Calculated properties

We ran HSE06 on Ga1 Pt2 Sr1 Ti1 (space group No. 119) ((001)-plane biaxial strain: -1.5%) and found that its lowest zone-centre optic mode frequency (negative when imaginary) is 92.74 cm⁻¹.
We ran SevenNet-l3i5 (machine-learned potential) on Cd1 F1 H1 O1 (space group No. 62) and found that its lowest zone-centre optic mode frequency (negative when imaginary) is 45.06 cm⁻¹.
We ran PBEsol on Fe1 Te1 (space group No. 194) (in the PdTe lattice) and found that its lowest zone-centre optic mode frequency (negative when imaginary) is -94.57 cm⁻¹.
We ran PET-OMat-S (machine-learned potential) on La1 Si4 Ti2 (space group No. 139) and found that its lowest zone-centre optic mode frequency (negative when imaginary) is 45.18 cm⁻¹.
We ran PBEsol on Mo7 Ta1 (space group No. 123) and found that its lowest zone-centre optic mode frequency (negative when imaginary) is 136.4 cm⁻¹.
We ran HSE06 on Pt1 W1 (space group No. 38) and found that its lowest zone-centre optic mode frequency (negative when imaginary) is 118.8 cm⁻¹.
When Nb4B2SnGe (space group P-6m2) is calculated with PET-MAD-S 1.6 (machine-learned potential), the lowest zone-centre optic mode frequency (negative when imaginary) is 96.65 cm⁻¹.
We ran r2SCAN on Cu1 Ga2 La1 (space group No. 166) and found that its lowest zone-centre optic mode frequency (negative when imaginary) is 93.69 cm⁻¹.
When Cd3 Mg2 Te5 (space group No. 160) is calculated with r2SCAN, the lowest zone-centre optic mode frequency (negative when imaginary) is 22.18 cm⁻¹, the directionally averaged lattice thermal conductivity κL at 300 K is 5.284 W m-1 K-1, the phonon thermal conductivity perpendicular to the c-axis at 300 K is 6.003 W m-1 K-1 and the Tr(κL)/3 at 300 K with zero isotopic mass variance is 5.405 W m-1 K-1.
We ran rVV10 on Sn2 Te3 (space group No. 164) and found that its lowest zone-centre optic mode frequency (negative when imaginary) is 35.47 cm⁻¹.
We ran MACE-MPA-0 (machine-learned potential) on CaPtPb2O6 (space group Cmmm) and found that its lowest zone-centre optic mode frequency (negative when imaginary) is 64.68 cm⁻¹.
We ran r2SCAN on HfPb2O6 (space group P-31m) and found that its lowest zone-centre optic mode frequency (negative when imaginary) is 41.45 cm⁻¹, its relative permittivity εr (electronic contribution, averaged over directions) is 5.597 and its mean long-wavelength refractive index is 2.366.
We ran SevenNet-0 (machine-learned potential) on Al6 Co1 Ga2 (space group No. 189) (remark: doubtful: it relaxed to a cell whose proportions differ from the given one's by over 8%) and found that its lowest zone-centre optic mode frequency (negative when imaginary) is 57.46 cm⁻¹.
We ran HSE06 on Sc2Co3Al (space group R-3m) (remark: doubtful: it relaxed to a cell whose proportions differ from the given one's by over 8%) and found that its lowest zone-centre optic mode frequency (negative when imaginary) is 99.93 cm⁻¹.
We ran PET-OMat-S (machine-learned potential) on cubic antiperovskite Ca₃GeO (space group No. 221) and found that its lowest zone-centre optic mode frequency (negative when imaginary) is 104.4 cm⁻¹.
We ran r2SCAN on Ge5 Pb3 (space group No. 38) ((010)-plane biaxial strain: +2.25%, cell clamped out of plane) and found that its lowest zone-centre optic mode frequency (negative when imaginary) is 28.27 cm⁻¹.